Simulation summary

## the reaction Mo((CH3)3CN)2(N(CH3)2)* → Mo((CH3)3CN)(N(CH3)2)* + (CH3)3CN* on Si-terminated tetragonal MoSi2(112)
harmonic transition-state theory on rev-vdW-DF2 results
remark: this method missed its lab check on barriers; a lower path, on which other bonds change too, may exist
log10 of the forward rate coefficient in s⁻¹ at 200 °C: 2.1
log10 of the forward rate coefficient in s⁻¹ at 300 °C: 4.1
log10 of the forward rate coefficient in s⁻¹ at 400 °C: 5.5
log10 of the reverse reaction rate per site in s⁻¹ at unit coverages and 300 °C: -4.9

## Lu-doped layered hexagonal AlN (16.7% of cation sites, layers held flat), in-plane lattice fixed to that of wurtzite (0001) at -1% biaxial strain, one Al<sub>40</sub>Lu<sub>8</sub>N<sub>48</sub> special quasirandom structure
HSE06 on r2SCAN+rVV10 geometries results
remark: not checked against measurements
highest occupied level with respect to that of the wurtzite film, using the anions for alignment: 1.41 eV
conduction-band minimum (CBM) position vs. that of the WZ film, with energies lined up at the anions: -0.16 eV

## the gas-phase dissociative ionization e⁻ + GeClBr3 → GeClBr2 + Br⁺ + 2 e⁻
PBE0-D3(BJ)//ωB97X-D3(BJ) results
remark: not checked against measurements
thermodynamic threshold energy at 0 K: 14.81 eV

## aqueous cleavage of the Si-C bond of Si(OH)3-CH2OH (a cluster model of a low-k film, as made or after a plasma) by HF, 3 added explicit waters, c(etchant) = 1 mol/L, along the associative path
ωB97M-V/C-PCM//B3LYP-D4 results
remark: this method missed its lab check
Gibbs free energy of activation ΔG‡ at 25 °C for the greatest climb from the reactants or any previously reached minimum: 156.2 kJ/mol
lg(k/s⁻¹) per bond from Eyring theory at 25 °C and c(etchant) = 1 mol/L: -14.6